Computed values

HISS run on vacant N site near the interface of Si3N4 on both polar faces of Al0.25Ga0.75N, 1.5 Å into the amorphous Si3N4 from interface 1, the metal face, (0001), of Al0.25Ga0.75N against Si3N4, total charge +1, reaction: the N vacancy + H2 → 2 H on its cations (remark: one path at one site in one model; the bonds that change differ from those named; not checked against measurements) finished: ETS − EIS = 0.74 eV, activation energy for the reverse reaction, Ea,r = 1.09 eV, total-energy change from initial to final state = -0.34 eV
r²SCAN run on a Ga dangling bond (backed by three N) near the interface of Al2O3 on Al0.25Ga0.75N(0001), 0.9 Å into the Al0.25Ga0.75N from interface 1, the Ga face, (0001), of Al0.25Ga0.75N against Al2O3, total charge 0, reaction: Ga-H → bare Ga + H on a nearby anion (remark: one path at one site in one model; not checked against measurements) finished: ETS − EIS = 2.37 eV, activation energy for the reverse reaction, Ea,r = 0.66 eV, total-energy change from initial to final state = 1.71 eV